Computed values

We ran DFT (PBE) on Al2GaScN4 in P-42m and found that its CBM effective mass is 0.29 m₀. When InAlO3 in R3c (+1.6% biaxial strain in the (0001) plane, other dimensions held) is calculated with AM05, the CBM effective mass is 0.27 m₀. We ran GLLB-SC on MgZnO2 in P3m1 (+3% biaxial strain in the (0001) plane) and found that its CBM effective mass is 0.32 m₀. We ran r2SCAN+rVV10 on Zr2SbAs3S12 in Pm and found that its CBM effective mass is 0.86 m₀.